First-principles data

At the DFT (PBE) level, the (100) face of tetragonal TaNbSe8 (P422) (12.0 Å film) shows a γ_surf of 0.07 J/m2.

According to DFT (PBEsol), Bi4O4TeSe (Cmmm) has a VRH shear modulus G of 36.57 GPa, a VRH-averaged elastic modulus E of 95.67 GPa, an ω_max(Γ) of the simulation cell of 451.0 1/cm and a Bi2O2Se–Bi2O2Te mixing energy (I4/mmm endmembers as reference) of 8.327 meV atom⁻¹.

According to r2SCAN+D3(BJ), a sheet of In2TeSe (Cm) (1 layer) has an average nearest-neighbor distance of 2.710 Å, a vertical height h between the lowest and highest atoms of 5.709 Å, an a-axis length of 4.175 Å and a lattice parameter b of 21.57 Å.

At the DFT (PBE) level, the (010) face of orthorhombic TiVSi4 (Amm2) (8.7 Å film) shows an average nearest-neighbor distance of 2.463 Å, an extent of the slab's atomic coordinates along the surface normal of 7.332 Å and a separation of the closest pair of atoms of 2.383 Å.

At the HSE06@PBE level, ε-bismuth(III) oxide (Pccn) shows a calculated electronic band gap of 3.31 eV. As measured, Bi2O3 (α, monoclinic, P21/c) has a band gap of 2.85 eV.

According to SevenNet-0 (machine-learned potential), Bi substituting for Cd in CdSnS3 (R-3) (1 in 6) has a substitutional energy of 0.38 eV.

According to r2SCAN meta-GGA, a chlorine-on-sulfur substitution in tetragonal lanthanum copper oxysulfide (P4/nmm) (1 in 8) has a ⟨d⟩ from the doped site to its 4 NNs of 3.222 Å and a per-atom volume change ΔV/V0 of 4.197 %.

According to r2SCAN+rVV10, the (100) surface of CoNiSi4 (C2/m) (12.3 Å film) (remark: doubtful: it includes the strain energy of another functional's geometry) has a γ_surf of 1.75 J/m2.

According to DFT (PBE), the (010) face of orthorhombic calcium magnesium silicide (Pnma) (11.0 Å film) has an E_vac − E_CBM of 2.86 eV.

At the rev-vdW-DF2 level, cubic LiAlC (F-43m) shows a V/N of 9.9 Å³/atom.

According to HSE06 hybrid DFT, a neutral O vacancy (site 3 of 3) in K2NaNb3O9 (P3m1) (30-atom cell) (remark: doubtful: the moment doesn't fit the electron count, so bands are partly filled on this k-mesh) has a calculated largest gap near EF of 2.723 eV, a calculated HOMO-LUMO energy gap ΔEHL of 0.000 eV, a total spin magnetic moment of the cell of 1 μ_B and a maximum atom-resolved spin moment of 0.358 μ_B.

At the r2SCAN meta-GGA level, a (10-10) film of ZrN (about 8 Å thick, with Ti for the outermost Zr) shows a calculated electronic band gap of 0.00 eV.